Computed values

compound & case & theory & remark & result \\
\hline
two-atom system of uncharged Mn and Sb in free space & lowest electronic state found, relative to the separate atoms & scalar-relativistic ωB97M-V & not checked against measurements & interaction potential at an internuclear distance of 2.2 Å 0.047 eV; interaction potential at an internuclear distance of 2.4 Å -0.450 eV \\
two-atom system of uncharged S and Rb in free space & lowest electronic state found, relative to the separate atoms & scalar-relativistic PBE0 & not checked against measurements & interaction potential at an internuclear distance of 1.1 Å 80.76 eV; interaction potential at an internuclear distance of 1.2 Å 52.99 eV; interaction potential at an internuclear distance of 1.3 Å 34.90 eV; interaction potential at an internuclear distance of 1.4 Å 23.22 eV; interaction potential at an internuclear distance of 1.5 Å 15.73 eV; interaction potential at an internuclear distance of 1.6 Å 10.55 eV \\
an isolated pair of neutral Rb and Hf atoms & lowest electronic state found, relative to the separate atoms & scalar-relativistic CCSD(T) & not checked against measurements; lacks spin-orbit coupling, which matters here & interaction potential at an internuclear distance of 1.8 Å 11.06 eV; interaction potential at an internuclear distance of 2 Å 5.558 eV; interaction potential at an internuclear distance of 2.2 Å 2.900 eV; interaction potential at an internuclear distance of 2.4 Å 1.568 eV; interaction potential at an internuclear distance of 2.6 Å 0.850 eV; interaction potential at an internuclear distance of 2.8 Å 0.441 eV \\
two-atom system of uncharged Se and Au in free space & lowest electronic state found, relative to the separate atoms & scalar-relativistic PBE0 & not checked against measurements & interaction potential at an internuclear distance of 0.35 Å 9196.9 eV; interaction potential at an internuclear distance of 0.4 Å 6330.5 eV; interaction potential at an internuclear distance of 0.45 Å 4468.5 eV; interaction potential at an internuclear distance of 0.5 Å 3184.2 eV; interaction potential at an internuclear distance of 0.6 Å 1677.2 eV; interaction potential at an internuclear distance of 0.7 Å 954.5 eV \\